Computed values

Calculations on an H on metal at an O vacancy holding two H (charge 0) in amorphous InGaZnO4 of low density (5.53 g/cm³) with r2SCAN (remark: such values missed their lab check, which had only other elements; a learned potential made the glass; some sites aren't minima in HSE06; some sites include a lasting rearrangement of the glass) yield a size of the quadrupole coupling C_Q of ²H (mean over the 3 sites where it's bonded to 1 In and 1 Ga) of 0.069 MHz and a size of the quadrupole coupling C_Q of ²H (mean over the 4 sites where it's bonded to 1 In and 1 Zn) of 0.066 MHz.